First-principles data

Q: What does r2SCAN+D3(BJ) give for a 2D slab of Pd<sub>2</sub>PtTe<sub>3</sub>Se<sub>3</sub> (#146) (layer count 3)?
A: The density of states within about 0.2 eV of the Fermi level is 0.372 states/eV per atom.

Task: estimate the r2SCAN-L result for the (10-10) facet of AlAg<sub>5</sub> (#189) (slab thickness = 17.1 Å).
Answer: density of states within about 0.2 eV of the Fermi level 0.313 states/eV per atom

Task: estimate the WC result for the (10-10) surface of FeGa2Al6 (P-62m) (18.2 Å film).
Answer: density of states within about 0.2 eV of the Fermi level 0.332 states/eV per atom, spin polarisation near the Fermi level 5.41 % and largest spin moment on one atom 0.599 μB

Task: estimate the MS-PBEl result for the (110) facet of GaNi<sub>2</sub>Si (#123) (slab thickness = 5.9 Å).
Answer: density of states within about 0.2 eV of the Fermi level 0.435 states/eV per atom

Task: estimate the r2SCAN result for the (110) facet of Co<sub>3</sub>MoW<sub>2</sub> (#25) (slab thickness = 4.3 Å).
Answer: density of states within about 0.2 eV of the Fermi level 1.006 states/eV per atom

Task: estimate the r2SCAN result for the (010) facet of IrFe<sub>5</sub> (#65) (slab thickness = 13.0 Å).
Answer: density of states within about 0.2 eV of the Fermi level 0.606 states/eV per atom, spin polarisation near the Fermi level -55.31 % and largest spin moment on one atom 3.310 μB

Q: What does SOGGA give for the (100) surface of CaRuRhC2 (I-4m2) (3.7 Å film)?
A: The density of states within about 0.2 eV of the Fermi level is 0.334 states/eV per atom.

Q: What does r2SCAN give for a (10-10) film of Sc3Ru2Ir (about 8 Å thick ({211} on the underlying cubic axes))?
A: The density of states within about 0.2 eV of the Fermi level is 0.567 states/eV per atom.

Q: What does r2SCAN+SOC give for the (010) facet of ZnAu<sub>3</sub>Y<sub>3</sub>Mg<sub>2</sub> (#38) (slab thickness = 19.5 Å)?
A: The density of states within about 0.2 eV of the Fermi level is 0.755 states/eV per atom.

Task: estimate the HSE06 result for the (111) surface of L12 Pt3In (Pm-3m) (9.2 Å film).
Answer: density of states within about 0.2 eV of the Fermi level 0.583 states/eV per atom

Task: estimate the TASK result for Al<sub>3</sub>Cu<sub>7</sub> (#12).
Answer: density of states within about 0.2 eV of the Fermi level 0.234 states/eV per atom

Q: What does LDA give for the (110) facet of CsCl-type UAs (slab thickness = 9.8 Å)?
A: The density of states within about 0.2 eV of the Fermi level is 2.841 states/eV per atom, the spin polarisation near the Fermi level is 79.09 % and the largest spin moment on one atom is 2.378 μB.